Calculated properties

Crystal & Space group & Theory & Remark & Bulk over shear modulus & Longitudinal sound speed [km/s] & Transverse sound speed [km/s] & Mean sound speed [km/s] & Debye temperature [K] & Minimum lattice thermal conductivity [W/(m K)] \\
\hline
orthorhombic Y2Al3Si & Pmm2 & r²SCAN & metallic, and in good metals electrons carry most of the heat & 1.48 & 6.11 & 3.65 & 4.04 & 435 & 0.98 \\
monoclinic Y2IrGeSi & C2/m & r²SCAN & metallic, and in good metals electrons carry most of the heat & 1.53 & 5.14 & 3.04 & 3.37 & 369 & 0.85 \\
TaCoAu & I4mm & r²SCAN & metallic, and in good metals electrons carry most of the heat & 2.55 & 4.51 & 2.29 & 2.57 & 309 & 0.83 \\
triclinic Ca2MnTaO6 & P-1 & r²SCAN+U & - & 2.02 & 6.86 & 3.74 & 4.18 & 546 & 1.5 \\
orthorhombic Ca4Au3In & Pmmm & r²SCAN & metallic, and in good metals electrons carry most of the heat & 2.15 & 3.35 & 1.79 & 2.00 & 205 & 0.46 \\
monoclinic CoNiAs4 & P2/m & r²SCAN & metallic, and in good metals electrons carry most of the heat & 1.54 & 5.83 & 3.44 & 3.82 & 452 & 1.1 \\
monoclinic AgPt(SO4)2 & C2/m & r²SCAN & - & 2.35 & 3.88 & 2.02 & 2.26 & 285 & 0.79 \\
MgMn2O4 & Cm & r²SCAN+U & - & 2.54 & 7.54 & 3.83 & 4.30 & 580 & 1.7 \\